Q: What does DFT-HSE06 give for cubic Ba₂LaSbO₆ [Fm-3m, No. 225] (in the unit cell of Ba₂DySbO₆)?
A: The me* is 0.52 m_0.

Q: What does AK13 give for trigonal InGa₂Al₃As₆ [P3m1, No. 156] (under uniaxial strain of +1.6% in the [11-20] direction, other dimensions fixed)?
A: The theoretical E_gap is 1.32 eV.

Q: What does DFT-r2SCAN give for MgInAlSe4 [I-4]?
A: The formation energy from the elements is -1.05 eV atom⁻¹.

Q: What does MS-PBEl give for trigonal SnSTe [P3m1, No. 156]?
A: The density of electronic states g(E) within roughly 0.2 eV on either side of the Fermi level is 0.275 states/eV per atom.

Q: What does TM give for cubic MnPd₂Li [Fm-3m, No. 225]?
A: The magnetic moment per atom is 1.12 μ_B/atom.

Q: What does rev-vdW-DF2 give for trigonal Ge₂Sb₂Se₅ [P-3m1, No. 164] (+1% [1-100] uniaxial strain)?
A: The V/N is 25.4 Å3/atom.

Task: estimate the DFT-r2SCAN result for trigonal RbIrPO₆ [P312, No. 149].
Answer: density of electronic states g(E) within roughly 0.2 eV on either side of the Fermi level 0.288 states/eV per atom, spin polarization P close to the Fermi level 58.18 % and maximum local spin moment 1.351 Bohr magnetons

Q: What does DFT (LDA) give for orthorhombic IrRh₃Al₁₂ [Imm2, No. 44] (remark: doubtful: it includes the strain energy of another functional's geometry)?
A: The formation energy from the elements is -0.65 eV atom⁻¹.

Experimentally, unstrained Fe2O3 (α, corundum, R-3c) has an ordered moment of 5 μB (for Fe, approximate, neutron diffraction).
Q: What does DFT-r2SCAN give for Rh2O3(II)-type Fe2O3 [Pbcn] (+1% uniaxial strain along [100], other dimensions held)?
A: The maximum local spin moment is 4.176 Bohr magnetons, the strain energy is 0.758 meV atom⁻¹ and the uniaxial stress (tension positive) is 2.923 GPa.

Task: estimate the DFT (LDA) result for orthorhombic FePd₃Ni₂ [Cmmm, No. 65].
Answer: density of electronic states g(E) within roughly 0.2 eV on either side of the Fermi level 0.996 states/eV per atom, spin polarization P close to the Fermi level -66.43 % and maximum local spin moment 3.157 Bohr magnetons

Task: estimate the MACE-MPA-0 (machine-learned potential) result for rhombohedral ScSbY₂O₆ [R3, No. 146] (remark: without LO-TO splitting).
Answer: highest-frequency Γ mode without LO–TO splitting 615 cm^-1

Task: estimate the v2-sregTM result for Ag5Al4 [P-1] (+1.5% uniaxial strain along [001]).
Answer: density of electronic states g(E) within roughly 0.2 eV on either side of the Fermi level 0.225 states/eV per atom